Simulation summary

## monoclinic SnSi7 [#8], +0.8% biaxial strain in the (001) plane
r2SCAN results
average volume per atom: 22.0 A^3/atom

## rhombohedral Al2In2P3As [#160]
PBEsol results
average volume per atom: 23.4 A^3/atom

## orthorhombic AgY2Si [#38]
PBEsol results
average volume per atom: 22.9 A^3/atom

## cubic PtIr4Ti [#216]
SCAN+rVV10 results
average volume per atom: 15.0 A^3/atom